Computed values

Within PBEsol+D3(BJ), Cs6KRbBr4I4 (C2/m, #12) is found to have an average volume per atom of 45.5 Å³/atom.

The (11-20) surface of InGaP2 (P3m1) (6.1 Å film) was studied in HSE06 hybrid DFT, where its computed bandgap equals 1.79 eV. Measurements on bulk Ga0.5In0.5P (alloy, F-43m) find a band gap of 1.9 eV (298 K, direct, random alloy (disordered Ga/In)).

Cd substituting for Sc in InScN2 (P3m1) (under -1% of biaxial strain in the (0001) plane, 1 in 9) was studied in DFT (PBEsol), where its net μ_spin per cell equals 0.999 Bohr magnetons and its largest local magnetic moment (spin contribution) equals 0.223 Bohr magnetons.

A (11-20)-oriented surface of InGaNAs (P3m1, #156) (t_film = 3.8 Å) was studied in revPBE, where its IP equals 5.25 eV.

Within DFT (PBE), tantalum replacing zirconium in SiZrO4 (I-4m2, #119) (biaxially strained by -3.6% in the ordered crystal's own (001) plane, 1 out of 5) is found to have an energy of substitution of 3.07 eV.

Within DFT (PBEsol), a two-dimensional structure of 3R-niobium disulfide (thickness 1 layer) is found to have a DOS within ~0.2 eV of EF of 0.905 states/eV per atom.

Within DFT (PBEsol), SrNb3O6 (R3m, #160) is found to have a lattice constant a of 12.00 Å and a unit cell dimension c of 2.827 Å.

Hf7TiC5 (Cm) was studied in SevenNet-l3i5 (machine-learned potential), where its arithmetic mean of the Voigt and Reuss shear moduli equals 83.41 GPa, its VRH Young's modulus equals 214.9 GPa, its highest Γ-point phonon frequency of the simulation cell equals 657.5 cm^-1, its E_mix (ref. Hf8C5 and Ti8C5, both R-3m) equals 12.38 meV/atom, its Poisson's ratio (Hill) equals 0.288 and its longitudinal sound velocity vl (polycrystalline) equals 4.947 km s⁻¹.

A neutral vacancy on the aluminum sublattice in RuCuAl4 (P4/mmm, #123) (24-atom simulation cell, with respect to the elemental phases) was studied in AM05 (remark: doubtful: it includes the strain energy of another functional's geometry), where its defect formation energy equals 1.77 eV.

Within HSEsol, ordered Hg0.5Zn0.5Te (R3m, #160) is found to have a computed Eg^dir of 0.697 eV.

The (110) surface of KNaLi2Te2 (Pmma) (7.0 Å film) was studied in SevenNet-l3i5 (machine-learned potential), where its E_surf equals 0.31 J m⁻².

Within DFT (PBEsol), a (111)-oriented surface of bcc potassium (t_film = 7.5 Å) is found to have an average distance from each atom to its closest neighbor of 4.430 Å, a slab thickness d between the centres of the outermost atoms of 5.954 Å and a minimum distance between any two atoms of 4.425 Å.